Calculated properties

When dicarbonyl(cyclopentadienyl)(ethyl)ruthenium adsorbed on a full inhibitor layer of bis(dimethylamino)dimethylsilane (bound by SiMe2(NMe2)2 → SiC6H17N2* + ½ H2; 1.9 per nm²), less one molecule per cell, on bare Ru(0001) slab (1.57 nm² periodic slab model) is calculated with transition-state theory on r²SCAN+rVV10 (remark: not checked against measurements; with estimated vibrations), the Arrhenius activation energy Ea,des for desorption of the intact molecule, T = 250 °C is 2.54 eV, the log10 of the pre-exponential for desorption of the adsorbed molecule without reaction, in s⁻¹, at 250 °C is 19.9, the decadic logarithm of the molecular desorption rate constant in s⁻¹ at 150 °C is -10.4, the decadic logarithm of the molecular desorption rate constant in s⁻¹ at 250 °C is -4.6 and the decadic logarithm of the molecular desorption rate constant in s⁻¹ at 350 °C is -0.7.
We ran harmonic transition-state theory on optB88-vdW//rev-vdW-DF2 on decomposition of surface-bound Ni(PF3) to Ni* and PF3* on Si-terminated NiSi2 (111) (remark: the same calculation in rev-vdW-DF2 missed its lab check on barriers) and found that its log10(kf/s⁻¹) at 200 °C is 2.0, its log10(kf/s⁻¹) at 300 °C is 4.1, its log10(kf/s⁻¹) at 400 °C is 5.5 and its log10 of the reverse rate constant in s⁻¹ at 300 °C, per site at unit coverages is 11.7.
When a Mg interstitial defect in hexagonal CdSe (at the chemical-potential limit giving the lowest formation energy, Δμ(Mg) = -1.49 eV (elemental reference)) is calculated with r²SCAN+rVV10 with HSE06 band edges (remark: a lower state may be missing; not checked against measurements), the formation energy (charge +2, Fermi level at VBM) is -1.09 eV and the defect formation energy with EF halfway between the VBM and CBM is 0.49 eV.
When an In atom (bonded to 6 O; 3.41 Å from the defect) at interstitial H (charge +1; as a hydroxyl; nearest metals Ga at 2.3 Å, In at 2.6 Å, In at 2.8 Å, In at 3.0 Å and In at 3.0 Å) in a-In-Ga-O (cation ratio In:Ga = 3:1) is calculated with r2SCAN (remark: such values missed their lab check, which had only other elements; a learned potential made the glass), the quadrupole coupling constant C_Q of ¹¹⁵In is 285 MHz and the electric field gradient asymmetry parameter is 0.66.